Calculated properties

orthorhombic CdZrO3 (space group Pnma) by r²SCAN-L → calculated band gap 2.90 eV
monoclinic Sr2BaPbTe4 (space group P2/m) by HISS+SOC → calculated band gap 2.11 eV
pyrite-type ZnSe2 (space group Pa-3) by SCAN+rVV10 → calculated band gap 1.14 eV
InGa3P3Sb (space group P3m1), -1.6% biaxial strain in the (11-20) plane by HSE06 → calculated band gap 0.25 eV